Computed values

RbCaH3 (Pm-3m), +0.8% biaxial strain in the (001) plane
functional: HSE06
m_e*: 0.49 m0

AuCuBrI (P3m1)
functional: r2SCAN
m_e*: 0.12 m0

O3S (Ama2)
functional: r2SCAN+rVV10
m_e*: 0.75 m0

Na2S4SiZn (Pc)
functional: r2SCAN
m_e*: 0.33 m0

BrClGe (C2/m), under an applied pressure of 4 GPa
functional: LDA
m_e*: 0.39 m0

InB4N5 (I-4)
functional: PBEsol
m_e*: 0.63 m0

CsGe2H6K (Pm)
functional: vdW-DF3-opt2
m_e*: 0.75 m0

AuCl3 (P2_1/c), -1% isotropic strain within the (001) plane
functional: LDA
m_e*: 2.31 m0

C18H12N4 (P-1), +3% isotropic strain within the (001) plane
functional: r2SCAN+D3(BJ)
remark: doubtful
m_e*: 1.43 m0

C4H6N4O3S2 (P-1), under an applied pressure of 6 GPa
functional: HSE06+D3(BJ)
m_e*: 2.09 m0

C4H6N2S2Sn (Pmmn), under an applied pressure of 3 GPa
functional: HSE06+D3
m_e*: 0.85 m0

K2NiF4-type Ca2GeO4 (I4/mmm), +1.5% isotropic strain within the (100) plane
functional: WC
m_e*: 0.41 m0

O7P2Pb2 (C2/m)
functional: PBEsol
m_e*: 0.65 m0

NaCaLuH6 (P-6)
functional: BEEF-vdW
m_e*: 1.10 m0

C10H8I2N2Pt (C2/c), at 0.5 GPa
functional: LDA
remark: doubtful
m_e*: 2.43 m0

BiCl6Li2Tl (R-3), under an applied pressure of 1 GPa
functional: GLLB-SC
m_e*: 0.90 m0

BrCl2Cs (P6_3/mmc), +2% isotropic strain within the (0001) plane
functional: PBEsol
m_e*: 1.80 m0

S2Se2SnZr (P3m1)
functional: GLLB-SC
m_e*: 0.46 m0

C18H10Cl2O2S2 (P-1), uniaxial ε_[100] = -3.6%, ε_⊥ = 0
functional: rVV10
remark: doubtful
m_e*: 6.01 m0

Mg2Pb2Se5Sn (I4/mmm)
functional: r2SCAN
m_e*: 0.13 m0

C20H16Br2 (P-1), under an applied pressure of 3 GPa
functional: r2SCAN+D3(BJ)
m_e*: 1.20 m0

Xe (P6_3/mmc), under an applied pressure of 3 GPa
functional: LDA
m_e*: 0.28 m0

Mg4O5Sr (C2/m)
functional: PBEsol
m_e*: 0.34 m0

AsCsS3 (Immm)
functional: r2SCAN
m_e*: 1.38 m0

BaTl2Se2O8 (R-3m)
functional: HSE06
m_e*: 0.89 m0

KRb3Li4Te4 (I4mm), -1% biaxial strain in the (001) plane
functional: r2SCAN
m_e*: 0.26 m0

Se2Si (P-3m1), +1.5% isotropic strain within the (0001) plane
functional: PBEsol+D3(BJ)
m_e*: 0.33 m0

GaI2 (Cm)
functional: HSE06
m_e*: 1.00 m0

Ba2LuO3F (P4/nmm)
functional: PBEsol
m_e*: 0.65 m0

Ba2O8SrV2 (R-3m)
functional: PBEsol
m_e*: 1.86 m0

Mo2S2SeTe (P3m1), -3% (0001) biaxial strain, out-of-plane dimension fixed
functional: rev-vdW-DF2
m_e*: 0.48 m0

Hf3S5Se (Cm)
functional: HLE17
remark: doubtful
m_e*: 0.69 m0